## Cs2TeCl4Br2 [I4/mmm], (100) surface, 3.8 Å film
r²SCAN results
surface energy: 0.1 J/m²

## Co2PtNi3 [Amm2], (010) surface, 5.1 Å film
HSE results
remark: doubtful: it includes the strain energy of another functional's geometry
surface energy: 1.7 J/m²

## SrAg2Zn [R3m], (11-20)-oriented surface, 6.8 Å film
MS-B86bl results
remark: doubtful: it includes the strain energy of another functional's geometry
surface energy: 0.7 J/m²

## Ag2Zn8Ga [C2/m], (001)-oriented surface, 6.3 Å film
GGA-PBEsol results
surface energy: 1.1 J/m²

## AgInHfS3 [Cmcm], (110)-oriented surface, 10.5 Å film
BLYP results
remark: doubtful: it includes the strain energy of another functional's geometry
surface energy: 0.3 J/m²

## RbAuSeS2 [C2/c], (100)-oriented surface, 12.1 Å film
PET-MAD-S 1.6+D3(BJ) (machine-learned potential) results
surface energy: 0.3 J/m²

## HfCrN [P4/nmm], (100)-oriented surface, 7.7 Å film
r²SCAN results
remark: doubtful
surface energy: 2.2 J/m²

## HgSe (mercury selenide) [Pmn21], (100)-oriented surface, 7.9 Å film
HSE results
remark: doubtful: it includes the strain energy of another functional's geometry
surface energy: -0.1 J/m²

## Cu2Al [Cmcm], (001)-oriented surface, 8.5 Å film
DFT-LDA results
remark: doubtful: it includes the strain energy of another functional's geometry
surface energy: 1.5 J/m²

## FrCrSe2 [R3m], (11-20)-oriented surface, 3.9 Å film
GGA-PBEsol results
surface energy: 0.2 J/m²

## Ti2ZnGe3 [Amm2], (010) surface, 3.7 Å film
PET-OMat-S (machine-learned potential) results
surface energy: 1.4 J/m²

## CsBr3 (cesium tribromide) [Pnma], (001)-oriented surface, 14.3 Å film
GGA-PBEsol results
surface energy: 0.1 J/m²

## TaCu2Al [P4/mmm], (110) surface, 10.1 Å film
r²SCAN results
surface energy: 2.0 J/m²

## SrGa6 [P4/nbm], (101)-oriented surface, 11.9 Å film
HISS results
remark: doubtful: it includes the strain energy of another functional's geometry
surface energy: 0.8 J/m²

## Pb4Se3Te [P21/m], (100) surface, 10.1 Å film
vdW-DF3-opt2 results
remark: doubtful: it includes the strain energy of another functional's geometry
surface energy: 0.5 J/m²

## TiCoAl [I4mm], (100)-oriented surface, 7.0 Å film
EAM (force field) results
surface energy: 1.5 J/m²

## Cs3K2AuAs2 [R-3m], (11-20)-oriented surface, 6.0 Å film
HISS results
remark: doubtful: it includes the strain energy of another functional's geometry
surface energy: 0.2 J/m²

## V2AgO6 [P-1], (100)-oriented surface, 10.4 Å film
r²SCAN results
remark: doubtful: it includes the strain energy of another functional's geometry
surface energy: 0.5 J/m²

## BaZnSe2 [P42/m], (101)-oriented surface, 8.5 Å film
HSE results
surface energy: 0.3 J/m²

## Fe3Co5 [P3m1], (11-20)-oriented surface, 4.9 Å film
GGA-PBEsol results
surface energy: 2.9 J/m²

## MgY2Sc [P4mm], (110)-oriented surface, 9.9 Å film
HISS results
remark: doubtful: it includes the strain energy of another functional's geometry
surface energy: 1.0 J/m²

## MoCo3 [Pmmn], (100)-oriented surface, 8.0 Å film
MS0 results
remark: doubtful: it includes the strain energy of another functional's geometry
surface energy: 2.5 J/m²

## PdNi2B [Cmcm], (001)-oriented surface, 6.6 Å film
HSE results
remark: doubtful: it includes the strain energy of another functional's geometry
surface energy: 1.9 J/m²

## UCuGa [P63/mmc], (10-10)-oriented surface, 11.9 Å film
DFT-LDA results
surface energy: 1.8 J/m²